According to DFT-PBE, a (100) slab of WMo intermetallic (Cmmm, no. 65) (t<sub>film</sub> = 9.4 Å) (remark: doubtful: it includes the strain energy of another functional's geometry) has a surface formation energy of 3.61 J/m².
At the DFT-PBE level, a (11-20) slab of Si<sub>2</sub>CGe (R3m, no. 160) (t<sub>film</sub> = 5.2 Å) shows a surface formation energy of 0.62 J/m².
According to DFT-PBEsol, a (11-20) slab of rhombohedral Sb (t<sub>film</sub> = 10.9 Å) (remark: doubtful: it includes the strain energy of another functional's geometry) has a surface formation energy of 0.48 J/m².
At the DFT (r2SCAN) level, the (100) surface of TiAl2 (Cmmm) (9.8 Å film) shows a surface formation energy of 1.89 J/m².
According to PET-OMat-S (machine-learned potential), a (100) slab of Cu<sub>3</sub>Al intermetallic (Pmmn, no. 59) (t<sub>film</sub> = 6.4 Å) has a surface formation energy of 1.36 J/m².
According to DFT-PBE, a (100) slab of yttrium nickel silicide (YNiSi<sub>3</sub>) (Cmmm, no. 65) (t<sub>film</sub> = 7.8 Å) (remark: doubtful: it includes the strain energy of another functional's geometry) has a surface formation energy of 1.47 J/m².
At the PET-OMat-S (machine-learned potential) level, the (100) surface of epsilon-Cu3Sn (Pmmn) (8.5 Å film) shows a surface formation energy of 0.96 J/m².
According to PET-OMAD-S (machine-learned potential), the (010) surface of TiVSi4 (Amm2) (6.9 Å film) has a surface formation energy of 2.02 J/m².
According to DFT-PBE, a (110) slab of Pd<sub>2</sub>Ni<sub>3</sub> intermetallic (I4/mmm, no. 139) (t<sub>film</sub> = 7.6 Å) has a surface formation energy of 1.71 J/m².
At the DFT (LDA) level, a (11-20) slab of strontium calcium fluoride (Sr<sub>2</sub>CaF<sub>6</sub>) (P-3m1, no. 164) (t<sub>film</sub> = 3.9 Å) shows a surface formation energy of 0.64 J/m².
According to PET-MAD-S 1.6 (machine-learned potential), a (001) slab of alpha-ZrSi (t<sub>film</sub> = 10.6 Å) has a surface formation energy of 2.32 J/m².
At the LAK level, the (11-20) surface of NaBeAs (P63/mmc) (7.6 Å film) (remark: doubtful: it includes the strain energy of another functional's geometry) shows a surface formation energy of 0.89 J/m².
According to PBEsol+D3, the (001) surface of θ-Al2O3 (C2/m) (5.5 Å film) (remark: doubtful: it includes the strain energy of another functional's geometry) has a surface formation energy of 1.73 J/m². As measured, Al2O3 (phase not stated) has a mean surface energy of 0.905 J/m² (face).
According to DFT-PBE, the (11-20) surface of Al2BAs3 (P3m1) (9.5 Å film) (remark: doubtful: it includes the strain energy of another functional's geometry) has a surface formation energy of 0.48 J/m².
According to SevenNet-0 (machine-learned potential), a (100) slab of rutile VO<sub>2</sub> (P4<sub>2</sub>/mnm, no. 136) (t<sub>film</sub> = 9.2 Å) has a surface formation energy of 0.64 J/m².
At the DFT (LDA) level, a (100) slab of sodium bismuth oxide (Na<sub>3</sub>BiO<sub>4</sub>) (I-42m, no. 121) (t<sub>film</sub> = 13.1 Å) (remark: doubtful: it includes the strain energy of another functional's geometry) shows a surface formation energy of 0.87 J/m².
According to DFT-PBEsol, a (010) slab of Sr<sub>2</sub>CN<sub>2</sub>Cl<sub>2</sub> (C2/m, no. 12) (t<sub>film</sub> = 8.5 Å) has a surface formation energy of 0.44 J/m².
According to DFT-PBEsol, a (11-20) slab of CuZnSSe (P3m1, no. 156) (t<sub>film</sub> = 5.7 Å) (remark: doubtful: it includes the strain energy of another functional's geometry) has a surface formation energy of 0.55 J/m².
At the DFT-PBEsol level, the Cd3SSeTe(100) surface (Imm2) (4.4 Å film) (remark: doubtful: it includes the strain energy of another functional's geometry) shows a surface formation energy of 0.27 J/m².
At the DFT (r2SCAN) level, a (001) slab of Ru<sub>2</sub>Rh intermetallic (C2/m, no. 12) (t<sub>film</sub> = 12.3 Å) shows a surface formation energy of 2.64 J/m².
According to RPBE, the (001) surface of HfSe2 (P21/c) (9.9 Å film) (remark: doubtful: it includes the strain energy of another functional's geometry) has a surface formation energy of 0.49 J/m².
At the DFT-PBEsol level, a (010) slab of HgPb<sub>2</sub>Sn intermetallic (Cm, no. 8) (t<sub>film</sub> = 5.1 Å) shows a surface formation energy of 0.38 J/m².
At the MACE-MPA-0 (machine-learned potential) level, a (10-10) slab of wurtzite InSb (t<sub>film</sub> = 8.0 Å) shows a surface formation energy of 0.36 J/m².
According to DFT-PBE, a (100) slab of indium gallium telluride (InGaTe<sub>5</sub>) (I-4, no. 82) (t<sub>film</sub> = 11.9 Å) (remark: doubtful: it includes the strain energy of another functional's geometry) has a surface formation energy of 0.15 J/m².
At the SevenNet-0+D3(BJ) (machine-learned potential) level, a (11-20) slab of indium gallium zinc oxide (InGaZnO<sub>4</sub>) (R3m, no. 160) (t<sub>film</sub> = 8.4 Å) shows a surface formation energy of 1.21 J/m².
According to DFT-PBEsol, the (11-20) surface of rhombohedral LaGaO3 (R-3c) (5.5 Å film) has a surface formation energy of 0.98 J/m².
At the DFT-PBE level, a (110) slab of gold lead phosphide (Au<sub>2</sub>PbP<sub>2</sub>) (Cmcm, no. 63) (t<sub>film</sub> = 9.5 Å) shows a surface formation energy of 0.36 J/m².
According to DFT-PBEsol, a (001) slab of MnP-type NiSi (Pnma, no. 62) (t<sub>film</sub> = 11.0 Å) has a surface formation energy of 2.11 J/m².
At the DFT-PBEsol level, the (110) surface of Y2Sc3N5 (I4/mmm) (7.0 Å film) shows a surface formation energy of 1.11 J/m².
According to DFT (LDA), a (11-20) slab of Zn<sub>2</sub>SeTe (R3m, no. 160) (t<sub>film</sub> = 6.2 Å) has a surface formation energy of 0.50 J/m².
According to MEAM (force field), a (0001) slab of LiMg<sub>2</sub> intermetallic (P6<sub>3</sub>/mmc, no. 194) (t<sub>film</sub> = 7.6 Å) has a surface formation energy of 0.72 J/m².
At the DFT-PBE level, a (001) slab of ZrGeO<sub>4</sub> (I4<sub>1</sub>/a, no. 88) (t<sub>film</sub> = 7.9 Å) (remark: doubtful: it includes the strain energy of another functional's geometry) shows a surface formation energy of 0.93 J/m².